DFT results

Q: What does B3LYP-D4/C-PCM with no outer waters give for [Y(C₄H₄O₆)(H₂O)₅]⁺ in aqueous solution (dodecahedral, singlet, ligand bound by 1 alcohol OH and 2 carboxyl O, protonated at alcohol O and coordinated alcohol O; ligand, in any protonation state: L-tartrate)?
A: The minimum Y–O_carboxyl bond distance is 2.299 Å, the longest bond distance between Y and a carboxyl O of the ligand is 2.323 Å, the bond length from Y to the ligand's alcohol OH is 2.444 Å, the min. Y–water bond length is 2.392 Å and the longest Y–water bond distance is 2.441 Å.

Q: What does B3LYP-D4/C-PCM with no outer waters give for [Y(C₂O₄)(H₂O)₇]⁺ in aqueous solution (tricapped trigonal prismatic, singlet, ligand bound by 2 carboxyl O; ligand, in any protonation state: oxalate)?
A: The minimum Y–O_carboxyl bond distance is 2.332 Å, the longest bond distance between Y and a carboxyl O of the ligand is 2.364 Å, the min. Y–water bond length is 2.434 Å and the longest Y–water bond distance is 2.521 Å.